First-principles data

compound	case	method	remark	result
Co at the Σ13 (510)[001] STGB in fcc Cu	Cu substitutional site, 2.8 Å off the boundary plane, 1 solute/0.98 nm²	r2SCAN	this method missed its lab check	segregation energy ΔE_seg from a bulk Cu substitutional site (negative if bound) 0.04 eV
Al at the coincidence interface of Cu(111) with Ta-terminated WC-type TaN(0001)	most stable interstitial site, one solute atom per 0.66 nm², matched at 4:3 surface cells, rotated by 30°, TaN strained by -0.6% and -0.6%	r2SCAN	not checked against measurements; an idealized interface, with no sites tried inside the TaN	segregation energy ΔE_seg from a bulk Cu substitutional site (negative if bound) 0.69 eV
Ru at the coincidence interface of Cu(111) with Ti-terminated TiN(111)	one solute atom per 0.66 nm², matched at 4:3 surface cells, rotated by 30°, TiN strained by -2.4% and -2.4%	RPBE	not checked against measurements; an idealized interface, with no sites tried inside the TiN	energy change on moving the solute from a substitutional site in bulk Cu to the most stable segregation site -0.90 eV